DFT results

crystal	case	theory	remark	Voronoi spin population of the atom [electrons]	atomic s spin population ρ_s (PAW sphere) [electrons]	p-projected spin magnetization within the atom's PAW sphere [electrons]	d-orbital spin population in the atom's PAW sphere [electrons]
rutile germanium dioxide	N_O-N_O complex, charge +1, spin 1/2, about C1 symmetry, nucleus: Ge with 5 O at 1.87 to 1.89 Å and 1 N at 2.08 Å, 3.11 Å from the atom with the most spin	DFT-HSE06	this charge is never the stable one	0.024	0.007	0.013	0.005